Calculated properties

We ran HSE06 ΔSCF on r2SCAN+rVV10 geometries on an In atom (bonded to 2 C and N, and to O of the surface) of intact adsorbed (3-dimethylaminopropyl)dimethylindium on bare amorphous InGaZnO4 (coverage 0.86 per nm²) (remark: its lab check passed, but had no case like this; one small patch, and a learned potential made the glass; partly dissociated, with a bond stretched by over 18%; its calibration, in a metal, may not carry over; at best metastable, as a reacted form is lower) and found that its In 3d5/2 core-electron binding energy (CEBE) from the adsorbate-free substrate's vacuum level on a scale anchored to one measured line is 450.87 eV.
We ran r2SCAN ΔSCF on r2SCAN+rVV10 geometries on a surface In atom (bonded to 3 P, and to Cl of the adsorbate; 0.2 Å below the adsorbate-free surface's top heavy atom) beside reacted Cl2 (split into Cl (on In) and Cl (on P)) on bare InP(110) (coverage 0.68 per nm²) (remark: its lab check passed, but had no case like this; its calibration, in a metal, may not carry over; other products may be lower) and found that its In 3d5/2 core-electron binding energy (CEBE) from the adsorbate-free substrate's vacuum level on a scale anchored to one measured line is 449.21 eV.
We ran r2SCAN ΔSCF on r2SCAN+rVV10 geometries on pristine bixbyite-type In2O3(111) (remark: its calibration, in a metal, may not carry over) and found that its In 3d5/2 binding energy (interior line, about 4 Å deep, referenced to the vacuum level, calibrated to one measured line) is 449.37 eV.
We ran HSE06 ΔSCF on r2SCAN+rVV10 geometries on an In atom (bonded to 3 O of the surface) of the adsorbed product of the step O-H* + (O)2InMe* → (O)3In* + CH4 (earlier: InMe3 binds at O-H and loses Me as CH4, then the grafted group loses Me as CH4 to another O-H) on SiO2 (amorphous, 4.1 surface OH per nm²) (coverage 0.69 per nm²) (remark: its lab check passed, but had no case like this; one small patch, and a learned potential made the glass; the surface is metastable, as it has a lower form; its calibration, in a metal, may not carry over; the product may have lower forms) and found that its In 3d5/2 core-electron binding energy (CEBE) from the adsorbate-free substrate's vacuum level on a scale anchored to one measured line is 452.41 eV.
When an In atom (bonded to 3 C, and to 3 Ru of the surface) of intact adsorbed InMe3 on Ru(0001) surface with a 1/4 ML p(2×2) oxygen adlayer in hcp hollow sites (coverage 0.99 per nm²) is calculated with r2SCAN ΔSCF on r2SCAN+rVV10 geometries (remark: its lab check passed, but had no case like this; its calibration, in a metal, may not carry over; at best metastable, as a reacted form is lower), the BE(In 3d5/2) relative to the Fermi edge with single-line experimental calibration is 443.03 eV.
We ran PBEsol ΔSCF on r2SCAN+rVV10 geometries on an In atom (bonded to 3 C, and to O of the surface) of intact adsorbed InMe3 on dimerized Si(100) (2×1) fully covered by OH/H pairs, one per dimer, with the OH groups in line along one side of the row (coverage 0.85 per nm²) (remark: its lab check passed, but had no case like this; its calibration, in a metal, may not carry over) and found that its In 3d5/2 core-electron binding energy (CEBE) from the adsorbate-free substrate's vacuum level on a scale anchored to one measured line is 448.38 eV.